First-principles data

ZnMnIn4Se8 (space group P-4) was studied in r²SCAN+rVV10 shifted to the HSE06 gap, where its refractive index at 589 nm (across c) equals 2.96 and its refractive index at 589 nm (along c) equals 2.90.